| compound | system | functional | remark | result |
|---|---|---|---|---|
| low-density non-crystalline InGaZnO₄ (mass density 5.53 g/cm³) | Ga atom (bonded to 4 O at 1.82 to 1.88 Å) (the higher in coupling of 2 such), melt-quench model no. 1, without defects | HSE06 on r²SCAN geometries | such values missed their lab check; a learned potential made the glass | quadrupole coupling C_Q of ⁷¹Ga 17.3 MHz |
| am-Ga₂O₃ | Ga atom (with a share of the trapped electrons; neighbours O at 1.84, 1.90 and 1.96 Å; nearest metal Ga at 2.46 Å; 4.71 Å from the defect) at an O vacancy holding one H (charge -1; as H on metal; the missing O was bonded to 3 Ga; nearest metals Ga at 1.7 Å, Ga at 1.8 Å, Ga at 2.5 Å, Ga at 3.0 Å and Ga at 3.7 Å) | r2SCAN | such values missed their lab check; a learned potential made the glass; metals trap two of the electrons, and in HSE06 such forms are almost never as stable as charge +1 | quadrupole coupling C_Q of ⁷¹Ga 28.2 MHz; field-gradient asymmetry η 0.61 |